At the PBE0-D3(BJ) level, gaseous GaEt3(NCMe) (NCMe: acetonitrile) shows a Ga-C distance (centre to ligand) of 1.987 Å, a Ga-N distance (centre to ligand) of 2.229 Å, an intrinsic atomic orbital charge on the central Ga of 0.78 e and a Bader charge on the central Ga of 1.35 e.

According to PBE0-D3(BJ), gaseous [GaMe2(OMe)]2 has a Ga-C distance (centre to ligand) of 1.955 Å, a Ga-O distance (centre to ligand) of 1.962 Å, an intrinsic atomic orbital charge on the central Ga of 1.00 e, a Bader charge on the central Ga of 1.55 e and a distance between the two central atoms of 2.971 Å.